* uncovered Mo(110) compared with a SiOCH surrogate, methylated amorphous SiO2 carrying 2.8 Si-bound CH3 and 1.4 OH per nm², initial uptake of bis(ethylcyclopentadienyl)ruthenium after the inhibitor acetic acid (100 Pa; a full layer wherever it stays), precursor pressure at the surface 10 Pa: transition-state theory on rev-vdW-DF2//r²SCAN+rVV10 (no better than guessing on published processes) (remark: this method missed its lab check on sticking probabilities; first steps on ideal surfaces, not a film's selectivity; one patch of a glass that a learned potential made; the slab may have a lower form; this approach missed its lab check on selectivity) log10 of the uptake selectivity for Mo(110) over SiOCH (ratio of rates) at 150 °C 15.4
* C on O's site with added F near the interface of amorphous SiO2 on amorphous InGaZnO4 (model 2), 4.0 Å into the amorphous InGaZnO4 from interface 1: HSE06 hybrid DFT (remark: one site in one model) net magnetic moment (spin only) in charge state +1 0.00 μ_B
* substrate-free Hf0.5Zr0.5O2 film with a thickness of 8 cation layers, cut parallel to the (101) plane of the polar Pca21 crystal, polar axis c, Hf and Zr in alternate planes, at -3% biaxial strain, with 1 × (OH⁻ added on the positive face and H⁺ added on the negative face) per 35 Å² cell: LDA on r²SCAN+rVV10 geometries (remark: not checked against measurements; rough, as the bare film leaves this phase) formation energy per pair of surface charges from the clean film and H2O (negative when energetically favoured) -3.906 eV
* AlN(0001), with three F for every four top Al atoms, etch step *AlF + *N + HF(g) + H2O(g) → *AlF-F + *N-H + H2O(g) (HF splitting its H-F bond over AlF and N, with H2O as the proton's relay), at a site with one N that starts bonded to Al at 1.91, Al at 1.93, Al at 1.94 and Al at 1.95 Å, 1.00 nm² cell: r²SCAN+rVV10 (remark: not checked against measurements; a better way to the gas may need less; a higher saddle may lie on the way; a lower path may exist; other bonds change too; the polar slab has an unscreened field; the saddle covers only a later part of the step) effective barrier (largest energy rise from an earlier to a later state along the pathway, including desorption) 3.41 eV
* polar orthorhombic (Pca21) Hf0.5Zr0.5O2 with Gd on 12.5% of the cation sites and Ta on 12.5% of the cation sites, zero external stress, one Hf12Zr12Gd4Ta4O64 SQS supercell, one domain, index 1 for the long axis and 3 for the polar axis, pointing along P relative to fluorite: r²SCAN+rVV10 (remark: not checked against measurements) elastic constant C44 87 GPa, elastic constant C55 83 GPa, elastic constant C66 123 GPa
* the reaction SiH3N(C(CH3)(NCH3))(CH3)* → Me-amd* + SiH3* on Ru/Si-terminated CsCl-type RuSi(110), Me-amd: N,N'-dimethylacetamidinate: rev-vdW-DF2 (remark: it probably has a faster way to split) d(N–Si) at the transition state for the bond being cleaved 2.58 Å, ν_imag of the transition state (magnitude, slab frozen) 161 cm⁻¹, net adsorbate charge at the transition state from Bader analysis -0.27 e, ΔZPE‡ (forward) -0.05 eV
* Ta diffusion along the Σ5(310)[001] STGB in fcc Cu: r2SCAN meta-GGA (remark: this method missed its lab check) energy of Ta in the substitutional position above its ground-state configuration there 0.00 eV, energy of the Ta–vacancy complex on Cu sites above the most stable Ta configuration there 0.72 eV, ΔE_int for Ta (interstitial or interstitialcy, relative to the most stable Ta state there) 0.32 eV
* F adsorbed on clean Al(100), coverage 0.8 nm⁻², removal of one surface atom as Al(g), in-plane supercell area: 1.27 nm2: rev-vdW-DF2//r²SCAN+rVV10 (remark: not checked against measurements; an upper bound) lowest-energy removal cost among the sites examined, any ligands taken off the surface 3.66 eV
* splitting of a free SnF4(PH3) molecule into neutral SnF3(PH3) and F fragments: ωB97M-V//ωB97X-D3(BJ) (remark: not checked against measurements) bond dissociation energy (BDE) at 0 K 4.67 eV
* quartz (silica) [P3_221], substitutional palladium on the silicon site, total spin moment of 1 μB in the -1 charge state and 0 μB in the -2 charge state, with a metastable structure in the -1 charge state: r2SCAN meta-GGA (remark: a lower state was found; such values missed their lab check) Franck–Condon shift dFC in charge state -1, from the geometry of charge state -2 1.11 eV, mean number of phonons emitted (Huang–Rhys factor) on relaxing in charge state -1 from the charge -2 geometry 43, effective harmonic phonon energy of the q = -1 potential energy curve in the -1/-2 configuration coordinate diagram 19 meV, Franck–Condon shift dFC in charge state -2, from the geometry of charge state -1 1.14 eV, mean number of phonons emitted (Huang–Rhys factor) on relaxing in charge state -2 from the charge -1 geometry 36, effective harmonic phonon energy of the q = -2 potential energy curve in the -1/-2 configuration coordinate diagram 25 meV
* Fe single atom + V_S(top) + V_S(bottom), nearest pair, in free-standing 1T-PtS2 monolayer, at the transition state for crossing the sheet: r²SCAN+rVV10 sheet distortion energy (E_dist) 2.90 eV
* *SiFI → *SiF + *I on C54-TiSi2(111) (Si-terminated): r²SCAN+rVV10//rev-vdW-DF2 (remark: the same calculation in rev-vdW-DF2 missed its lab check; the saddle has no imaginary mode on a rigid slab) forward barrier Ea,fwd, referenced to the adsorbed reactant 0.43 eV
* antipolar Pbca HfO2 (100) slab in vacuum (6 cation layers), Miller indices referred to a 10.0 × 5.2 × 5.0 Å cell, 1 HF adsorbed per 26 Å² surface cell on each side: r²SCAN+rVV10 (remark: not checked against measurements) ⟨d_bond⟩ in cation layer 1 from the surface (both faces averaged) 2.082 Å, ⟨d_bond⟩ in cation layer 2 from the surface (both faces averaged) 2.131 Å, ⟨d_bond⟩ in cation layer 3 from the surface (both faces averaged) 2.134 Å
* amorphous oxide of Ga and Zn in the atomic ratio 2:1, Ga atom (bonded to 4 O at 1.81 to 1.91 Å) (the lower in coupling of 2 such), pristine structure from quench run 2: r²SCAN with semicore states (remark: such values missed their lab check; a learned potential made the glass) ⁷¹Ga NMR quadrupolar coupling parameter C_Q -20.1 MHz
* gas-phase formation of ZrHCl3 and BH2Cl from ZrCl4 and BH3 via ligand exchange: r²SCAN-D4//ωB97X-D3(BJ) (remark: not checked against measurements) 298 K reaction enthalpy 103.7 kJ mol⁻¹
* reaction Ti(CH3CH(CH2)CH3)Br3* + H* → TiBr3* + CH3CH(CH3)CH3* on Al-terminated γ-TiAl(110): harmonic transition-state theory on r²SCAN+rVV10//rev-vdW-DF2 (remark: the same calculation in rev-vdW-DF2 missed its lab check on barriers; the energy of spin polarization is rev-vdW-DF2's; a much lower path may exist; the slab's lower magnetic state isn't used) log10 of the reverse reaction rate per site in s⁻¹ at unit coverages and 300 °C 0.9
* Si (silicon), interstitial cadmium atom, global-minimum configuration found for each charge state: DD-r²SCAN relaxation volume for q = +2, EF at the VBM 19.4 Å³, charge-state +2 relaxation volume, Fermi level pinned to the conduction band edge 13.9 Å³, formation energy shift per percent of tensile biaxial (001) strain, q = +2, at EF = EV -151 meV/%, dE^f/dε under [110] uniaxial tension, charge state +2, EF = EV -71 meV/%
* a-In2O3, In atom (bonded to 5 O at 2.06 to 2.25 Å), pristine structure from quench run 4: r2SCAN meta-GGA (remark: such values missed their lab check, which had only other elements; a learned potential made the glass) quadrupole coupling constant C_Q of ¹¹⁵In 265 MHz, EFG tensor asymmetry 0.25
* a-InGaZnO4, Zn atom (bonded to 4 O; to 5 O without the defect; 2.38 Å from the defect) at an O vacancy (charge 0; the missing O was bonded to 1 In, 1 Ga and 2 Zn; nearest metals In at 1.7 Å, Ga at 1.7 Å, Zn at 2.4 Å, Zn at 2.8 Å and In at 3.6 Å): r2SCAN meta-GGA (remark: not checked against measurements; a learned potential made the glass; with the core hole its sign may differ) ΔEB(Zn 1s, initial state) with respect to the pristine-film Zn average -0.07 eV, Zn 1s binding energy shift in the initial-state approximation, relative to the same atom without the defect -0.10 eV
* atomic N adsorbed on N/Ti-terminated TiN(100): r²SCAN+rVV10//rev-vdW-DF2 (remark: the same calculation in rev-vdW-DF2 missed its lab check) formation energy relative to NH3(g) and H2(g) 1.94 eV
* wurtzite-type GaN with zinc substituted on 4.17% and titanium on 4.17% of the cation sites, zero stress, single Ga44Zn2Ti2N48 SQS, lowest-energy unconstrained switching path found, 48 f.u. reversed: DFT (PBEsol) (remark: not checked against measurements) ferroelectric switching barrier 110.7 meV per formula unit
* interstitial Al in organosilicate glass (SiCOH) with CH2 making up a quarter of the inter-silicon bridges, q = +1, average of the lowest-energy sites of the cells: r2SCAN meta-GGA (remark: this method missed its lab check; the glass is a bond-switching model) NN distance around Al 1.57 Å
* [MoCl6]− in water, octahedral, S = 1/2: B3LYP-D4/C-PCM with no outer waters vibrational zero-point energy 18.0 kJ mol⁻¹, harmonic vibrational frequency for symmetric stretching of the bonds to molybdenum 354 cm⁻¹, co-ordination number of the molybdenum centre 6
* bare monoclinic WO3(001), ordered monolayer of the phosphonic acid C10H6F17O3P (R-PO(OH)2 → RPO3H* + H*, R = 1H,1H,2H,2H-perfluorodecyl, H* on a surface anion), 1.84 molecules per nm², 1 per cell: r²SCAN+rVV10 on rev-vdW-DF2 geometries (remark: not checked against measurements; protons moved, so the layer isn't quite the equation's product) reaction energy per molecule relative to the uncoated surface and gas-phase molecules (negative = favorable) -2.93 eV
* gaseous Cr(CO)3: ωB97M(2)//PBE0-D3(BJ) (remark: a ground state's spin is unsure) energy of the singlet relative to the quintet -97.3 kJ/mol, ΔET–Q (E_triplet − E_quintet) 1.4 kJ mol⁻¹
* W [Im-3m], W vacancy: DFT (PBEsol) (remark: the same calculation in r2SCAN missed its lab check on diffusion in compounds, but not in pure metals) migration barrier 1.72 eV, E_f + Em 5.13 eV
* 4H-silicon carbide, substitutional mercury on the silicon site, at a hexagonal (h) Si lattice site, total spin moment 3 μB in the +1 charge state and 2 μB in the 0 charge state: HSE06 hybrid DFT (remark: such energies were too low in their lab check) Eem for electron capture at q = +1 (vertical, if radiative) 2.33 eV, vertical optical ionization energy, electron to the conduction band, initial charge state 0 2.87 eV, photon energy of vertical emission on hole capture at charge 0, if radiative 0.27 eV, optical ionization energy (vertical) for hole detrapping from charge +1 0.81 eV
* gas-phase reaction CH2CHCHCCCH2 → CH2CHCCCCH + H2: optB88-vdW//PBE0-D3(BJ) (remark: not checked against measurements) ΔH_298K of reaction 145.7 kJ mol⁻¹
* gaseous B2(OH)4, name: tetrahydroxydiboron: r²SCAN-D4//ωB97X-D3(BJ) (remark: the ion is at best metastable) adiabatic ionisation potential (AIP) 9.13 eV
* AlSb (aluminum antimonide), interstitial hydrogen atom, [defect] = 1×10²⁰ cm⁻³, q = -1, ignoring scattering from mobile carriers: r²SCAN + T-matrix and Boltzmann transport (remark: this method missed its lab check on dopants that give free carriers; the defect's scattering is probably a little low) average inverse relaxation time for phonon-defect scattering at 0.5 THz (force-constant change ΔK only) 0.046 ns⁻¹, average inverse relaxation time for phonon-defect scattering at 1 THz (force-constant change ΔK only) 0.91 ns⁻¹, average inverse relaxation time for phonon-defect scattering at 1.5 THz (force-constant change ΔK only) 18 ns⁻¹, average inverse relaxation time for phonon-defect scattering at 2 THz (force-constant change ΔK only) 51 ns⁻¹, average inverse relaxation time for phonon-defect scattering at 3 THz (force-constant change ΔK only) 55 ns⁻¹
* a free-standing (011) film of 8 cation layers cut from polar orthorhombic (Pca21) ZrO2, polar axis c, with 1 × (O replaced by N on the positive face and O replaced by F on the negative face) per 38 Å² cell: r²SCAN+rVV10 (remark: not checked against measurements) bulk-normalized polar displacement at the slab center (component along the bulk polarization) 85 %, magnitude of the in-plane cation off-centering relative to the anions at the slab center 0.157 Å, mid-film polar displacement δz (cations relative to anions, z toward the positive face) 0.208 Å
* (Al,Sc):ZrO2, tetragonal P42/nmc, 3.12% Al plus 3.12% Sc cation-site substitution with compensating vacancies on 1.56% of O sites, unstressed, disorder represented by a single Zr30AlScO63 quasirandom cell: DFT-LDA (remark: not checked against measurements) average high-frequency dielectric constant ε∞ 5.51